According to OFR2, Mg2Sc2Ni (I4/mmm, no. 139) (biaxial ε∥ = -1%, (001) plane) has a density of states within about 0.2 eV of the Fermi level of 0.545 states/eV per atom, an energy relative to the unstrained cell of 1.130 meV/atom and a mean in-plane stress, positive in tension of -0.709 GPa.

According to r2SCAN, Ni3In (P6_3/mmc, no. 194) (uniaxial strain ∥ [1-100]: -2.4%, transverse dimensions constant) has a density of states within about 0.2 eV of the Fermi level of 0.848 states/eV per atom, a spin polarisation near the Fermi level of -62.20 %, a largest spin moment on one atom of 0.336 μB, an energy relative to the unstrained cell of 6.024 meV/atom and a uniaxial stress, positive in tension of -6.577 GPa.

At the vdW-DF-cx level, Hf2Ru6C (Fm-3m, no. 225) shows a density of states within about 0.2 eV of the Fermi level of 0.984 states/eV per atom.

At the WC level, ordered Mo0.5W0.5Ge2 (Cmmm, no. 65) (external pressure of 3 GPa) shows a density of states within about 0.2 eV of the Fermi level of 0.260 states/eV per atom.

According to optB88-vdW, SrPtGa2Si (I4mm) has a density of states within about 0.2 eV of the Fermi level of 0.418 states/eV per atom.

At the PBEsol+D3(BJ) level, Cu2In (Cmcm, no. 63) (+1.5% (001) biaxial strain, out-of-plane dimension fixed) shows a density of states within about 0.2 eV of the Fermi level of 0.277 states/eV per atom, an energy relative to the unstrained cell of 4.214 meV/atom and a mean in-plane stress, positive in tension of 3.347 GPa.

According to OFR2, HfTiSe2Te2 (P3m1, no. 156) has a density of states within about 0.2 eV of the Fermi level of 0.307 states/eV per atom.

At the WC level, CaLaPdCu (Amm2) shows a density of states within about 0.2 eV of the Fermi level of 0.712 states/eV per atom and a mean Fermi velocity of 3.817 10⁵ m/s.

According to rev-vdW-DF2, MgLuScIn (F-43m, no. 216) (at the lattice parameters of MgLaScIn) has a density of states within about 0.2 eV of the Fermi level of 0.883 states/eV per atom and a mean Fermi velocity of 3.112 10⁵ m/s.

According to r²SCAN+D3(BJ), V2PtS4Se2 (P3m1, no. 156) has a density of states within about 0.2 eV of the Fermi level of 0.412 states/eV per atom, a spin polarisation near the Fermi level of 78.16 % and a largest spin moment on one atom of 1.284 μB.

At the TPSS level, YScCdAg (P4mm) shows a density of states within about 0.2 eV of the Fermi level of 1.013 states/eV per atom and a mean Fermi velocity of 2.889 10⁵ m/s.

At the LDA level, Li3ScBi2 (P-3m1, no. 164) (at the lattice parameters of Li3TbBi2) shows a density of states within about 0.2 eV of the Fermi level of 0.177 states/eV per atom.

At the r²SCAN+SOC level, Hf2AlC (R3m, no. 160) (at the lattice parameters of Hf2GaC) shows a density of states within about 0.2 eV of the Fermi level of 0.255 states/eV per atom and a mean Fermi velocity of 6.006 10⁵ m/s.

According to r²SCAN+SOC, V2GaC MAX phase (biaxial ε∥ = +1.5%, (0001) plane) has a density of states within about 0.2 eV of the Fermi level of 0.562 states/eV per atom, an energy relative to the unstrained cell of 5.170 meV/atom and a mean in-plane stress, positive in tension of 4.726 GPa.

At the r2SCAN level, Mo4Cu (I4/m, no. 87) (at the lattice parameters of Mo4Ag) shows a density of states within about 0.2 eV of the Fermi level of 0.867 states/eV per atom, a Drude plasma energy (mean over directions) of 4.661 eV, a Drude plasma energy (in the basal plane) of 4.377 eV, a Drude plasma energy (along c) of 5.184 eV, a resistivity times mean free path, ρλ (mean over directions) of 9.448 10⁻¹⁶ Ω m² and a resistivity times mean free path, ρλ (in the basal plane) of 10.78 10⁻¹⁶ Ω m².

According to r2SCAN, Hf3Co4Zn (R-3m, no. 166) has a density of states within about 0.2 eV of the Fermi level of 0.354 states/eV per atom, a spin polarisation near the Fermi level of 51.42 % and a largest spin moment on one atom of 1.103 μB.